Simulation summary

Q: What does a collision-limit estimate on ωB97M-V//PBE0-D3(BJ) with Lindemann falloff give for the gas-phase reaction Rh(EtCp)(CO)2 → Rh(EtCp)(CO) + CO (remark: not checked against measurements; a ground state's spin is unsure)?
A: The log10(k_max / s⁻¹) at 300 °C in 100 Pa N2, with k_max an upper bound on the rate constant is -0.7.

Q: What does a collision-limit estimate on CCSD(T)//PBE0-D3(BJ) with Lindemann falloff give for the gas-phase reaction Ni(Me-amd)2 → Ni(Me-amd) + Me-amd (Me-amd: N,N'-dimethylacetamidinate) (remark: not checked against measurements; the program warned about an electronic state)?
A: The log10(k_max / s⁻¹) at 300 °C in 100 Pa N2, with k_max an upper bound on the rate constant is -16.1.

Task: estimate the a collision-limit estimate on CCSD(T)//PBE0-D3(BJ) with Lindemann falloff result for the gas-phase reaction Al(CH3CH(CH2)CH3)2(acac) → Al(CH3CH(CH2)CH3)2 + acac (acac: acetylacetonate) (remark: not checked against measurements).
Answer: log10(k_max / s⁻¹) at 300 °C in 100 Pa N2, with k_max an upper bound on the rate constant -30.4

Task: estimate the a collision-limit estimate on PBE0-D3(BJ) with Lindemann falloff result for the gas-phase reaction NbF5 → NbF4 + F (remark: not checked against measurements).
Answer: log10(k_max / s⁻¹) at 300 °C in 100 Pa N2, with k_max an upper bound on the rate constant -28.0